{"formula": "Mn at the grain boundary of a Σ3 (112)[1-10] symmetric tilt bicrystal of fcc Ir", "case": "substitutional solute on the Ir site, 1.38 atoms nm⁻²", "xc": "GGA-PBEsol", "magnetic moment of the Mn solute [μB]": 2.61}
{"formula": "Mn substitutionals on Si sites at the (101) TB in C54 TiSi2", "case": "1.24 solute atoms per square nanometre, a-axis shortest, c-axis longest", "xc": "GGA-PBEsol", "magnetic moment of the Mn solute [μB]": 2.59}
{"formula": "Mn at the Si site of the Σ5 (310) symmetric tilt grain boundary about [001] in fluorite CoSi2", "case": "solute coverage of 1.12 nm⁻²", "xc": "GGA-PBEsol", "remark": "a lower structure may exist", "magnetic moment of the Mn solute [μB]": 3.18}
{"formula": "Mn impurity in the Σ = 7 (0001) twist grain boundary of hcp ruthenium", "case": "substitutional solute on the Ru site, 2.26 atoms nm⁻²", "xc": "GGA-PBEsol", "magnetic moment of the Mn solute [μB]": 2.58}